Simulation summary

## (11$\bar{2}$0) Al$_{5}$P$_{4}$As surface (space group R3m), 7.9 Å thick film
PBEsol+D3(BJ) results
ionization potential (IP): 5.66 eV

## Y$_{3}$AlO$_{6}$ (yttrium aluminum oxide) (space group Cm), (010) surface plane, 5.2 Å thick film
DFT-PBEsol results
⟨d$_{NN}$⟩: 1.961 Å
slab thickness between the outermost nuclei: 4.821 Å
min. internuclear distance: 1.721 Å

## rutile-type IrO$_{2}$, nitrogen incorporated on the oxygen sublattice, on 1 of 16 sublattice sites
r²SCAN+D3(BJ)-ATM results
substitution energy: 1.89 eV

## InAlN$_{2}$ (indium aluminum nitride) (space group P3m1)
HSE06@PBE results
theoretical minimum direct energy gap: 1.943 eV
expt.: Al0.5In0.5N (alloy, wurtzite, P63mc): optical gap = 2.56 eV (film, sputtered on sapphire, degenerate n-type 10^20-10^21 cm-3, Burstein-Moss shifted)